DFT results

monoclinic Ca2CoTeO6 [P21/c, #14] was studied in r2SCAN+U, where its bulk modulus equals 147 GPa.
Within r2SCAN, TiNbMn2Co4 [P4/mmm] is found to have a density of 7.82 g/cm³, an energy above competing phases of 7 meV/atom, a cohesive energy of 4.86 eV/atom and a states at Fermi level of 0.47 per eV per atom.
Within HSE06, Ba2ZrO3(TeO3) [Cm] is found to have a theoretical band gap of 3.0 eV.
Within LDA, monoclinic BaAcScZrO6 [C2/m, #12] is found to have a volume of 14 Å³/atom.
Within r2SCAN+rVV10, trigonal GaSi2Se [P-3m1, #164] is found to have a bulk modulus of 46 GPa.
Within r2SCAN, SrNb2O4 [Pbcm] is found to have a volume of 13 Å³/atom.
Within r2SCAN+U, tetragonal NaMo2O6 [P4/n, #85] is found to have a volume of 12 Å³/atom.
Within Boltzmann equation in PET-MAD, on a structure that the potential relaxed and DFT didn't, monoclinic Ca2MgC3O9 [Cc, #9] (temperature: 300) is found to have a mean lattice thermal conductivity at 300 K by the Boltzmann equation in a learned potential of 1.21 W/(m K), a lattice thermal conductivity in its best direction at 300 K by the Boltzmann equation in a learned potential of 1.47 W/(m K), a lattice thermal conductivity in its worst direction at 300 K by the Boltzmann equation in a learned potential of 1.09 W/(m K), a ratio of the best direction's lattice thermal conductivity to the worst's at 300 K by the Boltzmann equation in a learned potential of 1.35, a mean lattice thermal conductivity with one isotope of each element at 300 K by the Boltzmann equation in a learned potential of 1.22 W/(m K) and a mean width of the phonons, as a share of their frequency, at 300 K by the Boltzmann equation in a learned potential of 6.10 %.